{"formula": "WMo2", "sg": "Fmmm", "case": "+3% [001] uniaxial strain", "xc": "DFT-PBEsol", "lattice constant a [Å]": 3.116, "lattice constant b [Å]": 4.392, "lattice constant c [Å]": 13.70, "density [g/cm³]": 13.31, "mean distance to the nearest neighbour [Å]": 2.693, "shortest distance from Mo to its first shell of neighbours [Å]": 2.693}
{"formula": "WMnZn", "sg": "Ama2", "xc": "PET-OMat-S (machine-learned potential)", "lowest optical phonon at the zone centre (negative if imaginary) [cm⁻¹]": 56.19}
{"formula": "CoNi3Si8", "sg": "Pmmm", "xc": "DFT (LDA)", "remark": "doubtful", "density of states within about 0.4 eV of the Fermi level [states/eV per atom]": 0.190}
{"formula": "TiSiO4", "sg": "Pmma", "case": "(001)-plane biaxial strain: +2.25%", "xc": "vdW-DF-cx", "remark": "doubtful", "hole mass (harmonic mean over directions) [m_e]": 1.317}
{"formula": "GaVC2", "sg": "P3m1", "case": "(0001)-plane biaxial strain: +2.4%", "xc": "DFT-PBEsol", "volume [Å³/atom]": 12.0}
{"formula": "Pt3NiCu8", "sg": "Pmmm", "case": "+0.75% [100] uniaxial strain", "xc": "EAM (force field)", "energy relative to the unstrained cell [meV/atom]": 0.156, "uniaxial stress, positive in tension [GPa]": 0.566}
{"formula": "B6N5P", "sg": "Cm", "case": "(010)-plane biaxial strain: -1%", "xc": "DFT-r2SCAN", "calculated smallest direct gap [eV]": 2.454}
{"formula": "RuPt2Ni", "sg": "P4/mmm", "case": "-3.6% [110] uniaxial strain", "xc": "DFT-PBE", "remark": "doubtful", "mean Fermi velocity [10⁵ m/s]": 2.710}